[rev-vdW-DF2] bare Mo(110) substrate, ordered monolayer of the sulfonic acid C6H6O3S (R-SO3H → RSO3* + ½ H2, R = phenyl), surface density 4.09 molecules per nm², 2 in each cell (remark: this kind of calculation missed its lab check; such changes were mostly too negative): change in work function on coating = -2.81 eV
[rev-vdW-DF2] adsorbate-free monoclinic ZrO2(001) surface, ordered monolayer of the carboxylic acid C13H26O2 (R-COOH → RCOO* + H*, R = dodecyl, H* on a surface anion), surface density 3.73 molecules per nm², 1 in each cell (remark: this kind of calculation missed its lab check; such changes were mostly too negative; the surface may rebuild to a lower form; includes a rearrangement of the surface): change in work function on coating (the step in the vacuum level, with no band bending) = -1.49 eV